Computed values

[RPBE//rev-vdW-DF2] reaction Ir(EtCp)(CO)2* + H* → Ir(CO)2* + EtCpH* on Ir(111), EtCpH: 1-ethylcyclopentadiene (remark: the saddle is only one stage's, and another may be higher; DFT didn't follow the whole path): ΔE‡ from the separately adsorbed reactants = 1.59 eV